DFT results

Calculations on monoclinic Cu₂GeSeS₂ (Cc, monoclinic) with PBEsol (remark: doubtful: the gap is so narrow that the bands may be crossed or inverted) yield a computed minimum direct band gap of 0.046 eV.